Na$_{2}$Te$_{4}$O$_{9}$ (space group P$\bar{1}$, #2) was studied in DFT (r2SCAN) (remark: without LO-TO splitting), where its highest-frequency Γ mode without LO–TO splitting equals 820 cm^-1.
Within DFT (r2SCAN), Hf$_{2}$N$_{2}$Se (space group P6$_{3}$/mmc, #194) (at 300 K) is found to have a single-grain lattice thermal conductivity κ$_{l}$ (a axis, 100 nm grain) of 14 W/(m K), a b-axis κ$_{ph}$ within one 100 nm crystallite of 14 W/(m K) and an intragrain lattice thermal conductivity along c for a grain size of 100 nm of 5.4 W/(m K).